Computed values

BeAg2GeSe4 [I-4]; HSE06 with spin-orbit coupling where it matters, averaged at 300 K, over all directions; ⟨mh*⟩ (HSE06) 0.59 m_e
Au3Nb8N4 [R3m]; r²SCAN; shear modulus G 81 GPa; Young's modulus of elasticity 214 GPa
Sc2Se3 [Ia-3]; HSE; calculated lowest direct bandgap 2.04 eV; calculated fundamental gap including spin–orbit effects 1.93 eV; vs expt.: Sc2Se3 (Fddd): band gap = 2.13 eV
Sr2Na3SbO6 [Fddd]; r²SCAN; magnetization M 0.00 Bohr magnetons per atom
AlBa2KO4 [P213]; r²SCAN; density 4.75 g/cm3; E_compound − E_competing phases 31 meV atom⁻¹; cohesive energy Ec 5.24 eV atom⁻¹
Al2MgSe4 [I-4]; r2SCAN+rVV10; heat of formation -1.15 eV atom⁻¹
Lu8Ca3SrO16 [Pm]; r2SCAN+U ΔSCF, scaled to measurement; estimated lowest 4f→5d absorption energy of Ce³⁺ 2.85 eV
NdCsTe2 [R-3m], (10-14)-oriented surface; r2SCAN+rVV10 (remark: 4f levels left out); E_vac − E_VBM (semilocal DFT) 4.49 eV; electron affinity Eea calculated with a semilocal XC functional 3.05 eV